When Al substituting for Sn (site 2 of 2) in SnSi3 (P3m1) (1 in 8) is calculated with TM, the DOS near E_F (about ±0.4 eV) is 0.105 states/eV per atom.

We ran DFT (r2SCAN) on a zinc substitutional on gallium in LaRu2Ga3 (P6/mmm, hexagonal) (substituted fraction x = 1/18) and found that its DOS near E_F (about ±0.4 eV) is 0.755 states/eV per atom.

When TiSb (P213, cubic) is calculated with HSE12s, the DOS near E_F (about ±0.4 eV) is 0.443 states/eV per atom.

We ran hybrid DFT (HSE06) on Ge substituting for Cu (site 3 of 3) in η2-AlCu (C2/m) (1 in 15) and found that its DOS near E_F (about ±0.4 eV) is 0.212 states/eV per atom.

When a neutral W-on-Ta antisite (site 1 of 3) in Ta6WC7 (C2/m) (56-atom cell) is calculated with hybrid DFT (HSE06), the DOS near E_F (about ±0.4 eV) is 0.276 states/eV per atom.

When Y3Cu2Ga9 (C2/m) is calculated with optPBE-vdW, the DOS near E_F (about ±0.4 eV) is 0.347 states/eV per atom.

We ran hybrid DFT (HSE06) on a neutral Ca vacancy (5-fold site) in Ca5TaN4F2 (Amm2) (36-atom cell) (remark: doubtful: a missing or small moment may come from starting with too little spin, or none) and found that its DOS near E_F (about ±0.4 eV) is 0.073 states/eV per atom.

When a strontium substitutional on barium in BaSi2 (R-3m, rhombohedral) (substituted fraction x = 1/8) is calculated with hybrid DFT (HSE06), the DOS near E_F (about ±0.4 eV) is 0.203 states/eV per atom.

When Ti2Mo2C3 (P-1, triclinic) is calculated with r2SCAN+SOC, the DOS near E_F (about ±0.4 eV) is 0.439 states/eV per atom.

When a neutral vacancy on the lanthanum sublattice in ordered LaGa0.5Al3.5 (P-4m2, tetragonal) (periodic cell with 30 atoms) is calculated with MS1, the DOS near E_F (about ±0.4 eV) is 0.386 states/eV per atom.

When a neutral gold-on-palladium antisite defect in Pd2AuSn (P4/mmm, tetragonal) (periodic cell with 32 atoms) is calculated with BEEF-vdW (remark: doubtful: it relaxed to a cell whose proportions differ from the given one's by over 8%), the DOS near E_F (about ±0.4 eV) is 0.498 states/eV per atom.

We ran rVV10 on a molybdenum substitutional on tungsten (site 1 of 3) in TaW3S5Se3 (P3m1, trigonal) (substituted fraction x = 1/9) and found that its DOS near E_F (about ±0.4 eV) is 0.203 states/eV per atom.

When a neutral vacancy on the aluminum sublattice in HfTi4Al2C3 (R-3m, rhombohedral) (periodic cell with 40 atoms) is calculated with SG4, the DOS near E_F (about ±0.4 eV) is 0.426 states/eV per atom.

When π-phase Mg3FeAl9Si5 is calculated with hybrid DFT (HSE06), the DOS near E_F (about ±0.4 eV) is 0.174 states/eV per atom.

We ran DFT (PBEsol) on a neutral vacancy on the scandium sublattice (6-fold site) in Sc5CSe4 (I4/m, tetragonal) (periodic cell with 30 atoms) and found that its DOS near E_F (about ±0.4 eV) is 0.428 states/eV per atom.

When Ni substituting for Zn (site 3 of 3) in Ca2Zn4AlGe3 (P-4m2) (1 in 16) is calculated with hybrid DFT (HSE06), the DOS near E_F (about ±0.4 eV) is 0.169 states/eV per atom.

We ran DFT (PBEsol) on a neutral interstitial carbon atom in Ta5BGe3 (P63/mcm, hexagonal) (periodic cell with 36 atoms) and found that its DOS near E_F (about ±0.4 eV) is 0.409 states/eV per atom.

When Ni substituting for Co in Y2CoZn (Fm-3m) (1 in 8) is calculated with DFT (r2SCAN), the DOS near E_F (about ±0.4 eV) is 0.675 states/eV per atom.

When a neutral interstitial carbon atom in Sc4Ni5Zn (P4/mmm, tetragonal) (periodic cell with 40 atoms) is calculated with r2SCAN+rVV10 (remark: doubtful: the cells may differ in a second way, such as a distortion that only some of them made, so their differences needn't come from the stated change), the DOS near E_F (about ±0.4 eV) is 0.559 states/eV per atom.

When PdAu4Al (Amm2, orthorhombic) is calculated with r2SCAN-L, the DOS near E_F (about ±0.4 eV) is 0.332 states/eV per atom.

When Sr3TiAl2O9 (P-3m1, trigonal) is calculated with AM05+U, the DOS near E_F (about ±0.4 eV) is 0.566 states/eV per atom.

When a lead substitutional on germanium in Sc4GeS2 (P21/m, monoclinic) (substituted fraction x = 1/4) is calculated with hybrid DFT (HSE06), the DOS near E_F (about ±0.4 eV) is 0.469 states/eV per atom.

We ran r2SCAN-L on Ti4AuGaC2 (P-6m2, hexagonal) and found that its DOS near E_F (about ±0.4 eV) is 0.576 states/eV per atom.

We ran DFT (PBEsol) on a strontium substitutional on barium (14-fold site) in Ba2Mg3Si4 (P-1, triclinic) (substituted fraction x = 1/8) and found that its DOS near E_F (about ±0.4 eV) is 0.302 states/eV per atom.